monoclinic K2SbBr5 (space group C2) | r2SCAN | mean electronic relative permittivity 2.926 | long-wavelength refractive index (mean over directions) 1.711
monoclinic CsBe2Cl5 (space group C2) | PBEsol | mean electronic relative permittivity 2.776 | long-wavelength refractive index (mean over directions) 1.666
trigonal BaBiAsO6 (space group P312) | AM05 | mean electronic relative permittivity 4.071 | long-wavelength refractive index (mean over directions) 2.018 | birefringence (extraordinary less ordinary index) -0.314
monoclinic SrCaPb2TeSe2S (space group Pm) | PBEsol | mean electronic relative permittivity 9.029 | long-wavelength refractive index (mean over directions) 3.005
trigonal Mg2Zn4S5Te (space group P3) | PBEsol | mean electronic relative permittivity 5.824 | long-wavelength refractive index (mean over directions) 2.413 | birefringence (extraordinary less ordinary index) -0.008
monoclinic bismuth selenide (space group P21/m) | PBEsol (remark: doubtful) | mean electronic relative permittivity 16.25 | long-wavelength refractive index (mean over directions) 4.032; vs expt.: Bi2Se3 (R-3m): electronic permittivity = 29 (in the basal plane, 298 K, from oscillator fit, free-carrier term separated, infrared reflectance)
cubic Sr3NF3 (space group Pm-3m) | LDA (remark: doubtful) | mean electronic relative permittivity 3.844 | long-wavelength refractive index (mean over directions) 1.960
tetragonal Ca4CdTe5 (space group I4/mmm) | r2SCAN (remark: doubtful) | mean electronic relative permittivity 7.304 | long-wavelength refractive index (mean over directions) 2.703
monoclinic Ba4SeS5 (space group Cm) | PBEsol | mean electronic relative permittivity 6.780 | long-wavelength refractive index (mean over directions) 2.604
tetragonal Ca2SiTe4 (space group I-42m) | r2SCAN | mean electronic relative permittivity 4.658 | long-wavelength refractive index (mean over directions) 2.158
tetragonal Al2SiSe (space group I-42d) | r2SCAN | mean electronic relative permittivity 8.938 | long-wavelength refractive index (mean over directions) 2.990
tetragonal Li2BeSiTe4 (space group I-4), at 6 GPa | PBEsol (remark: doubtful) | mean electronic relative permittivity 7.774 | long-wavelength refractive index (mean over directions) 2.788
tetragonal Na2CdSnO4 (space group I-4) | r2SCAN+D3(BJ)-ATM | mean electronic relative permittivity 3.314 | long-wavelength refractive index (mean over directions) 1.820 | birefringence (extraordinary less ordinary index) 0.067
monoclinic Be2Si2P3Bi (space group C2) | N12 (remark: doubtful) | mean electronic relative permittivity 11.86 | long-wavelength refractive index (mean over directions) 3.443
monoclinic Lu2Sc2N2O3 (space group Cm) | r2SCAN+D3(BJ)-ATM | mean electronic relative permittivity 5.221 | long-wavelength refractive index (mean over directions) 2.285
Cs2MgIBr3 (space group Immm) | r2SCAN | mean electronic relative permittivity 2.872 | long-wavelength refractive index (mean over directions) 1.695
hexagonal MgBe3Se4 (space group P63mc) | PBEsol | mean electronic relative permittivity 5.797 | mean lattice thermal conductivity at 300 K 20.67 W/(m K) | lattice thermal conductivity across the c axis at 300 K 19.45 W/(m K) | lattice thermal conductivity along the c axis at 300 K 23.13 W/(m K) | mean lattice thermal conductivity at 300 K with a single isotope of each element 23.02 W/(m K) | long-wavelength refractive index (mean over directions) 2.408
tetragonal SnGeO4 (space group I41md) | r2SCAN | mean electronic relative permittivity 4.135 | long-wavelength refractive index (mean over directions) 2.033
orthorhombic BaAl2Se2Te2 (space group Cccm) | PBEsol | mean electronic relative permittivity 6.362 | long-wavelength refractive index (mean over directions) 2.522
Li2PbGeS3Se (space group Cm), +2% biaxial strain in the (010) plane, other dimensions held | r2SCAN | mean electronic relative permittivity 6.605 | long-wavelength refractive index (mean over directions) 2.570
rhombohedral MgZnTiSnO6 (space group R3) | AM05 | mean electronic relative permittivity 4.779 | long-wavelength refractive index (mean over directions) 2.186 | birefringence (extraordinary less ordinary index) -0.209
monoclinic NaPS2 (space group C2/c), on the lattice of NaAsS2 | N12 (remark: doubtful) | mean electronic relative permittivity 6.655 | long-wavelength refractive index (mean over directions) 2.580
triclinic RaSnCl3F3 (space group P1) | PBEsol | mean electronic relative permittivity 2.761 | long-wavelength refractive index (mean over directions) 1.662
tetragonal MgLi2TiSe4 (space group I-4) | r2SCAN | mean electronic relative permittivity 4.928 | long-wavelength refractive index (mean over directions) 2.220 | birefringence (extraordinary less ordinary index) 0.041